Calculated properties

compound	symmetry	functional	gravimetric O<sub>2</sub> uptake in the first step [%]
HgTeS<sub>3</sub>	P2<sub>1</sub>/c	r2SCAN	13.2
WPbS<sub>4</sub>	I4<sub>1</sub>/a	r²SCAN+rVV10	9.2
HgSe<sub>2</sub>S<sub>4</sub>	C2	r2SCAN	6.6